- orthorhombic Ge₆Si₅Ta in C222: PET-OMat-S (machine-learned potential) formation enthalpy 0.28 eV/atom
- ZrCo5 in F-43m: MACE-MPA-0 (machine-learned potential) formation enthalpy -0.12 eV/atom
- tetragonal AuCuO₂Sb₂Se₂ in P4̄m2: revTPSS (remark: doubtful: it includes the strain energy of another functional's geometry) formation enthalpy -0.55 eV/atom
- cubic MgPo₄Zn₃ in P4̄3m: PBEsol formation enthalpy -0.24 eV/atom
- Pb5STe4 in Imm2: r2SCAN formation enthalpy -0.52 eV/atom
- orthorhombic Al₂IrRh₃W₂ in Cmmm: PET-OMAD-S (machine-learned potential) formation enthalpy -0.60 eV/atom
- hexagonal AsAuSr in P6₃/mmc: LDA (remark: doubtful: it includes the strain energy of another functional's geometry) formation enthalpy -0.96 eV/atom
- PtCo2 in Fd-3m: MACE-MPA-0 (machine-learned potential) formation enthalpy 0.00 eV/atom
- YSeF in C2/m: r2SCAN+D3(BJ) formation enthalpy -3.18 eV/atom
- Hf6Ga2C in P4/mmm: r2SCAN-L (remark: doubtful: it includes the strain energy of another functional's geometry) formation enthalpy -0.38 eV/atom
- tetragonal BaPbS₆Ta₂ in P4/mmm: MACE-MPA-0 (machine-learned potential) formation enthalpy -0.99 eV/atom
- monoclinic As₂Ca₃La₃PS₃ in Cm: PBEsol formation enthalpy -1.80 eV/atom
- cubic Pt₄SnU in F4̄3m: PBEsol formation enthalpy -0.49 eV/atom
- trigonal C₂Cu₂N₂SeTe in P3m1: LAK (remark: doubtful: it includes the strain energy of another functional's geometry) formation enthalpy 0.21 eV/atom
- orthorhombic CoFe₂Pt₃ in Cmmm: vdW-DF2 (remark: doubtful: it includes the strain energy of another functional's geometry) formation enthalpy -0.08 eV/atom
- trigonal AgCrI₆Rb₂ in P3̄m1: MS1 (remark: doubtful: it includes the strain energy of another functional's geometry) formation enthalpy -0.98 eV/atom
- tetragonal RhSi₅U in P4/mmm: r2SCAN formation enthalpy -0.23 eV/atom
- CoTeCl in C2/m: LDA (remark: doubtful: it includes the strain energy of another functional's geometry) formation enthalpy -0.46 eV/atom
- rhombohedral Cu₂Pt₃ in R3̄m: TM (remark: doubtful: the cell isn't fully relaxed) formation enthalpy -0.04 eV/atom
- tetragonal AlAu₂GaSr in I4̄m2: PBEsol formation enthalpy -0.62 eV/atom
- tetragonal As₂PdSc in P4/nmm: PET-OMat-S (machine-learned potential) formation enthalpy -0.75 eV/atom
- monoclinic AlGa₃N₃Sb in Pm: r2SCAN formation enthalpy -0.42 eV/atom
- cubic Cu₄IrW in F4̄3m: PBEsol formation enthalpy 0.12 eV/atom
- hexagonal Bi₂Ti₆Zn in P6̄2m: LDA (remark: doubtful: it includes the strain energy of another functional's geometry) formation enthalpy -0.15 eV/atom